When a wurtzite Al0.67Sc0.33N(0001) film sandwiched between Ti-terminated TiN(111) electrodes under short-circuit conditions (8 cation planes thick, ordered alloy with zigzag chains of the rarer cation, rock-salt TiN strained to fit the film, single domain, with Si in place of all the outermost cations at its top interface, polarized away from the top interface) is calculated with r2SCAN+rVV10 (remark: not checked against measurements; the electrode is strained by up to 5.6%; an interface reacted; carriers spilled into the film in r2SCAN+rVV10, so barriers and fields reflect a pinned band edge, not the interface), the mid-film out-of-plane polarization as a fraction of the bulk value is 111 %.

We ran r2SCAN+rVV10//rev-vdW-DF2 on the Si3H8* → SiH3SiHSiH3* + H* step on Co/Si-terminated CoSi(100) carrying 2.6 preadsorbed acetylacetonate (acac) ligands per nm² (1.56 nm² cell, acac: acetylacetonate) (remark: the same calculation in rev-vdW-DF2 missed its lab check on clean surfaces' barriers; the slab's lower magnetic state isn't used; the clean surface's cell may differ in width; the clean surface's value is doubtful) and found that its ΔΔE_TS (covered − clean, each vs. gas phase) is 2.02 eV.

We ran r2SCAN-D4//ωB97X-D3(BJ) on the post-reactive complex for HfF4 + Si2Cl6 → Hf(SiCl3)F3 + SiCl3F (silylation, gas phase) (singlet) (remark: not checked against measurements) and found that its enthalpy relative to the separated reactants at 298 K is 37.8 kJ/mol.

When MoO2(acac)2 adsorbed on Mo(110) precovered with 14.3 Zn per nm² (1.75 nm² cell, acac: acetylacetonate) is calculated with r2SCAN+rVV10//rev-vdW-DF2 (remark: the same calculation in rev-vdW-DF2 missed its lab check on clean surfaces), the adsorption energy E_ads (negative = bound) is -2.38 eV.

We ran rev-vdW-DF2 on the surface step SiHN(C(CH3)(NCH(CH3)2))(CH(CH3)2)* → H* + SiN(C(CH3)(NCH(CH3)2))(CH(CH3)2)* on Ni/Si-terminated NiSi (010) (cell setting b < a < c) (remark: not checked against measurements; the surface itself rearranges) and found that its reaction energy for separately adsorbed reactants and products is -0.54 eV.

When an O atom (of a hydroxyl; neighbours Ga at 1.83 Å (which has 4 O), Zn at 1.97 Å (5 O); H at 1.002 Å; 1.0 Å from the defect) at interstitial H (charge -1; as a hydroxyl; nearest metals Ga at 2.4 Å, Zn at 2.4 Å, In at 2.5 Å, In at 2.8 Å and Ga at 3.3 Å) in melt-quenched amorphous InGaZnO4 (quench rate 3 K/ps) is calculated with r2SCAN (remark: such values missed their lab check; a learned potential made the glass; it may ionize in a larger cell; metals trap two of the electrons, and in HSE06 such forms are almost never as stable as charge +1; includes a lasting rearrangement of the glass), the ¹⁷O quadrupole coupling constant (C_Q) is 5.93 MHz and the asymmetry parameter of the nuclear quadrupole interaction is 0.57.

We ran ωB97M(2) with measured sublimation enthalpies on the reaction Co(iPr-amd)2(g) + 9/5 SiH(CH3)3(g) → Co(s) + 9/5 Si(CH3)3(N(C(CH3)(NCH(CH3)2))(CH(CH3)2))(g) + 2/5 HCN(g) + 6/5 CH4(g) (iPr-amd: N,N'-diisopropylacetamidinate) (remark: the same calculation in ωB97M-V missed its lab check) and found that its ΔH(298 K) of reaction is -1.55 eV.

We ran LAK on r2SCAN geometries on Se-doped BP (F-43m, 6.7×10²⁰ cm⁻³, 1.56% of P sites substituted) (periodic array of neutral dopants, at the undoped r2SCAN lattice, no spin-orbit coupling) (remark: not checked against measurements) and found that its scattering potential of the dopant for conduction electrons (product of cell volume and r.m.s. matrix element, wave vector change 0.69 Å⁻¹, 0.04 eV from the band edge) is 2 eV Å³.

When Au diffusing by the vacancy mechanism in rhodium monosilicide (Pnma) (on Si's site, paired with a vacancy of Si, axes b < a < c) is calculated with RPBE on r2SCAN geometries (remark: not checked against measurements; activation energies built on it missed their lab check), the activation energy for migration in the [010] direction is 0.82 eV, the upper bound on the barrier to 3D long-range migration, E_m is 1.90 eV and the highest saddle-point energy for solute jumps, relative to the most stable solute–vacancy pair is 0.16 eV.

We ran transition-state theory on HSE06-D3(BJ)//r2SCAN+rVV10 on the reaction O-AlEt2* + H2O → O-AlEt(OH)* + C2H6 (co-reactant's ligand exchange; following O-H* + AlEt3 → O-AlEt2* + C2H6; the grafted Al is bonded to one O and one OH of the surface) on hydroxylated m-HfO2(-111) slab carrying 2.3 terminal OH and 2.3 bridging OH groups per square nanometre (1.31 nm² cell) (remark: r2SCAN+rVV10 missed its lab check on barriers; a higher saddle may lie on the way; the barrier may be largely the molecule's release from another site) and found that its base-10 logarithm of the forward reaction rate (s⁻¹ per vacant site) for the gaseous reactant at 1 Torr and 400 °C is 3.7, its log10 surface reaction rate constant (s⁻¹, from the adsorbed state, 100 °C) is -1.1, its log10 surface reaction rate constant (s⁻¹, from the adsorbed state, 200 °C) is 1.8, its log10 surface reaction rate constant (s⁻¹, from the adsorbed state, 300 °C) is 3.7 and its log10 surface reaction rate constant (s⁻¹, from the adsorbed state, 400 °C) is 5.1.

We ran r2SCAN+rVV10 on the reaction O-H* + TiBr4 → O-TiBr3* + HBr (first ligand exchange) on α-Al2O3(0001) hydroxylated to 15.3 bridging OH/nm² (1.37 nm² cell) and found that its ZPVE correction to ΔE‡ referenced to the adsorbed reactants is -0.20 eV, its zero-point vibrational energy (ZPVE) correction to the transition state energy with respect to the isolated reactants is 0.00 eV, its ΔZPE_ads (pre-reaction state) is 0.01 eV and its ZPE contribution to ΔE_rxn (separated products relative to separated reactants) is -0.16 eV.

We ran r2SCAN on HSE06 geometries on substitutional vanadium in α-germanium (at the measured lattice, charge -1, spin 1, about Td symmetry, nucleus: Ge with 4 Ge at 2.44 to 2.45 Å, 4.02 Å from the atom with the most spin, mean of 12 alike) and found that its spin density integrated over the atom's Voronoi cell is 0.002 electrons.

When a Mg vacancy next to Ga on the Mg site in magnesia (Fm-3m) (charge +1, spin 1, about C2v symmetry, nucleus: O with 5 Mg at 2.02 to 2.06 Å, 3.06 Å from the atom with the most spin, mean of 2 alike) is calculated with PBEsol on HSE06 geometries, the isotropic part of the ¹⁷O hyperfine tensor is -2.51 MHz, the A_dip(¹⁷O) (A∥ = A_iso + 2A_dip) is -4.32 MHz, the nuclear quadrupole coupling constant of ¹⁷O is -0.66 MHz and the spin density integrated over the atom's Voronoi cell is 0.118 electrons.

We ran harmonic transition-state theory on optB88-vdW//rev-vdW-DF2 on the reaction BH2OC(CF3)(CHC(CF3)(O))* → BHOC(CF3)(CHC(CF3)(O))* + H* on Ru(0001) (remark: the same calculation in rev-vdW-DF2 missed its lab check on barriers; a lower, chelated state may have been missed; DFT didn't follow the whole path) and found that its base-10 logarithm of the forward reaction rate constant in s⁻¹ at 200 °C is 11.7, its base-10 logarithm of the forward reaction rate constant in s⁻¹ at 300 °C is 11.8 and its base-10 logarithm of the forward reaction rate constant in s⁻¹ at 400 °C is 11.9.

We ran DD-RSH-CAM on O on P's site in GaAl3P4 (P-43m) (an ordered alloy) (remark: this method missed its lab check) and found that its upper limit of the stable charge-state range is 1 e and its lowest stable charge state is -1 e.

When a Zn atom (bonded to 4 O; 3.59 Å from the defect) at an O vacancy holding one H (charge -1; as H on metal; the missing O was bonded to 1 Ga and 3 Zn; nearest metals Zn at 1.8 Å, Zn at 1.9 Å, Zn at 1.9 Å, Ga at 2.3 Å and Zn at 3.2 Å) in amorphous Ga-Zn oxide (Ga:Zn = 1:2) is calculated with HSE06 on r2SCAN geometries (remark: such values missed their lab check; a learned potential made the glass; metals trap two of the electrons, and in HSE06 such forms are almost never as stable as charge +1; the sign means little, as η is near 1), the ⁶⁷Zn NMR quadrupolar coupling parameter C_Q is -36.4 MHz.

We ran PW6B95-D3(BJ)//ωB97X-D3(BJ) on the pre-reaction complex of the gas-phase ligand exchange Ti(CH3)Cl3 + SiH3N(CH3)2 → Ti(N(CH3)2)(CH3)Cl2 + SiH3Cl (singlet) (remark: not checked against measurements) and found that its enthalpy relative to the separated reactants at 298 K is -41.7 kJ/mol.

When an O atom (in C2H6GaO3; bonded to C and O) of the adsorbed product of the step O-GaMe2* + O3 → O-GaMe(OOOMe)* (earlier: GaMe3 binds at O-H and loses Me as CH4) on (101) surface of α-cristobalite SiO2 with a single-silanol density of 4.9 nm⁻² (coverage 0.61 per nm²) is calculated with r2SCAN+rVV10 (remark: the product may have lower forms), the internuclear distance of the oxygen-carbon bond is 1.42 Å, the O–O bond length is 1.43 Å and the height relative to the topmost heavy atom of the surface before adsorption is 1.8 Å.

We ran ωB97M-V/SMD//B3LYP-D4 with no outer waters on [Si(C2O4)3]²⁻(aq) (octahedral, singlet, ligand bound by 6 carboxyl O; ligand, in any protonation state: oxalate) and found that its highest occupied orbital eigenvalue ε_H is -10.383 eV, its E_LUMO (possibly a diffuse state) is 0.487 eV, its gas-to-solution transfer energy (continuum solvent model) is -614.9 kJ/mol and its dipole moment relative to the centre of mass is 0.02 D.

We ran r2SCAN+rVV10 on the reaction AlCl3(g) + NH2* → NH(AlCl2)* + HCl(g) (exchange with a surface group; the two bonds swap partners) at a surface Al atom on otherwise H-covered AlN(0001) (H on three top atoms in four, a neighbouring Al bears H, 1.00 nm² cell) (remark: the surface rearranged as it relaxed) and found that its ZPE(separated products) − ZPE(separated reactants) is -0.16 eV.

When a surface O atom (bonded to H and Si, and to B of the adsorbate; level with the adsorbate-free surface's top heavy atom) beside intact adsorbed BCl3 on Si0.5Ge0.5(100) with OH and H coadsorbed at the Si and Ge sites, respectively, of every dimer, on alternate sides of the row (coverage 0.82 per nm²) is calculated with HSE06 ΔSCF on r2SCAN+rVV10 geometries (remark: its lab check passed, but had no case like this; one random arrangement of the alloy), the binding energy E_b of the oxygen 1s level with respect to the vacuum level of the surface without adsorbates (calibrated to one measured line) is 538.71 eV.

We ran r2SCAN on a learned potential's geometries on one fluorine atom introduced into the amorphous Ru37Ta37N26 structure (mean over cells) (remark: a learned potential made the glass; too high, as those sites weren't relaxed in DFT) and found that its median relative energy of the remaining sites above the ground-state site is 2.73 eV.

When a H interstitial defect next to Li on the Zn site in zinc-blende ZnSe (charge 0, atom: Se with 1 H at 1.47 Å and 3 Zn at 2.52 Å, 1.5 Å from the defect) is calculated with PBEsol ΔSCF on r2SCAN geometries (remark: such values missed their lab check, which had only other elements), the E_B(Se 3d) − E_B(Se 3d, perfect crystal) is 0.95 eV.

We ran r2SCAN on interstitial S in WN (Pm-3m) (most stable site, S takes a site of N and pushes that atom out, S next to 4 W and 8 N, host N displaced off the lattice sites) and found that its lowest of the three local vibrational mode energies of S (host atoms fixed) is 19 meV, its intermediate ħω of the three localized S modes in a rigid host lattice is 63 meV and its ħω_max of the three S modes (fixed host) is 70 meV.

We ran ωB97M-V/SMD//B3LYP-D4 on the aqueous-phase hydrolysis of the Ge-Si linkage by water in the Ge(SiH3)(OH)2-SiH3 cluster representing SiGe (4 further explicit waters, in pure water, associative path) (remark: this method missed its lab check) and found that its electronic energy of the post-reactive complex measured from the reactants at infinite separation is -59.4 kJ/mol.

When SiHCl3 adsorbed on bare rutile-phase TiO2(110) (coverage 0.87 per nm², intact) is calculated with r2SCAN+rVV10 (remark: at best metastable, as a reacted form is lower in r2SCAN+rVV10), the d_min(Cl_ads-Ti_surf) is 2.90 Å, the largest change in Si–Cl bond distance upon adsorption is 0.024 Å and the largest change in Si–H bond distance upon adsorption is -0.008 Å.

We ran rev-vdW-DF2 on the reaction CO* → C* + O* on Al-terminated γ-TiAl(110) precovered with 17.5 Al per nm² (1.37 nm² cell) and found that its C-O bond length in the transition state (breaking bond) is 1.82 Å, its magnitude of the imaginary vibrational wavenumber at the saddle point, slab kept rigid is 393 1/cm, its net adsorbate charge at the transition state from Bader analysis is -3.28 e and its zero-point energy contribution to the forward activation barrier is -0.03 eV.

When the removal of one surface atom as LaF3(g) on HF-adsorbed hydroxylated hexagonal La2O3(0001) (6.7 HF nm⁻², rearranged OH termination) (1.20 nm² cell) is calculated with rev-vdW-DF2//r2SCAN+rVV10 (remark: not checked against measurements; a rebuilt layer, which a real surface needn't reach; an upper bound), the E_removal (easiest site found, any ligands from the surface) is 4.73 eV.

We ran G0W0@ωB97X-D3(BJ)//ωB97X-D3(BJ) on gaseous Ge(OH)(OtBu) (name: (tert-butoxo)(hydroxo)germanium) and found that its binding energy of occupied level 1, counted from the highest, with levels of like energy grouped is 9.6 eV, its binding energy of occupied level 2, counted from the highest, with levels of like energy grouped is 10.4 eV, its binding energy of occupied level 3, counted from the highest, with levels of like energy grouped is 11.8 eV, its binding energy of occupied level 4, counted from the highest, with levels of like energy grouped is 11.9 eV, its binding energy of occupied level 5, counted from the highest, with levels of like energy grouped is 12.3 eV and its binding energy of occupied level 6, counted from the highest, with levels of like energy grouped is 12.8 eV.

We ran r2SCAN on atomic Ag incorporated interstitially in silicon-rich a-SiN:H ([H] = 13 at.%) (charge +1, mean over cells) (remark: the glass is a bond-switching model) and found that its M_tot at the migration IS is 0.0 Bohr magnetons, its minimum Ag–neighbour separation at the beginning of the migration path is 1.90 Å and its E_strain(IS) of the amorphous host, migration is 0.32 eV.

We ran r2SCAN+rVV10 on polar orthorhombic (Pca21) ZrO2 with Zn on 3.12% of the cation sites and W on 3.12% of the cation sites (stress-free, one quasi-random Zr30ZnWO64 cell, lowest unconstrained path found for polarization reversal in 32 formula units) and found that its V_TS per cation is 34.00 Å^3 and its theoretical energy band gap (at the transition state) is 3.42 eV.

When Ti on Al's site in rhombohedral LaAlO3 (R-3c) (in its lowest form at each charge) is calculated with r2SCAN (remark: rough, as the host's stress is far from linear; not checked against measurements), the V_rel (q = +1, E_F = VBM) is 5.7 Å^3, the relaxation volume at charge +1, Fermi level at the bottom of the conduction band is 4.7 Å^3, the sensitivity of the defect formation energy to biaxial tensile strain in the (001) plane, charge state +1, electron chemical potential at the VBM is -118 meV/% and the formation energy strain slope, uniaxial tension ∥ [100], q = +1, E_F − E_VBM = 0 is -26 meV/%.